SevenNet-0 (machine-learned potential) gives MoPd3 (space group Pmmn) an atomic volume of 15.3 Å3/atom. DFT (r2SCAN) predicts that RbLiZnS2 (space group C2/c) (+3% biaxial strain in the (100) plane) (remark: without LO-TO splitting) has an ω_max(Γ) of 359 cm⁻¹. DFT (r2SCAN) gives SrScAlTeSe3 (space group Aem2) a formation energy from the elements of -1.59 eV atom⁻¹. DFT (PBEsol) predicts that Zr2Co2Ag (space group Immm) (-1.5% biaxial strain in the (001) plane) has a total magnetic moment per atom of 0.00 Bohr magnetons per atom. PET-OMAD-S (machine-learned potential) predicts that YScIn2N4 (space group P4mm) (-3% uniaxial strain along [001], other dimensions held) has an elastic strain energy of 12.33 meV per atom and a σ_uniaxial (tensile > 0) of -11.07 GPa. EAM (force field) predicts that Fe2Pd3Cu (space group P4/mmm) has a G_VRH of 50.02 GPa, a polycrystalline Young's modulus (Hill) of 136.5 GPa, an elastic stiffness coefficient c11 of 253.1 GPa, an elastic stiffness coefficient c12 of 105.3 GPa, an elastic stiffness coefficient c13 of 152.4 GPa and an elastic stiffness coefficient c33 of 188.1 GPa. PET-OMat-S (machine-learned potential) gives YScZn4 (space group C2/m) (on the lattice of YScAg4) (remark: without LO-TO splitting) an ω_max(Γ) of 182 cm⁻¹. DFT-LDA gives ZnIn2Se4 (space group I-4) a formation energy from the elements of -0.55 eV atom⁻¹. PBEsol+SOC predicts that Dy2CuAu (space group Fm-3m) has a total magnetic moment per atom of 2.31 Bohr magnetons per atom. hybrid DFT (HSE06) gives Rb4HI2Cl (space group Cmmm) (remark: doubtful: it includes the strain energy of another functional's geometry) a mixing energy relative to Rb4HCl3 and Rb4HI3 in the Cmmm structure of 35.39 meV per atom. DFT (r2SCAN) predicts that hexagonal La2O3 (space group P-3m1) (-3% uniaxial strain along [11-20]) has an elastic strain energy of 4.285 meV per atom and a σ_uniaxial (tensile > 0) of -2.779 GPa. DFT (r2SCAN) predicts that YAsTe (space group P4/nmm) (at 1.5 GPa) has a density of states N(E) averaged over approximately EF ± 0.2 eV of 0.331 states/eV per atom.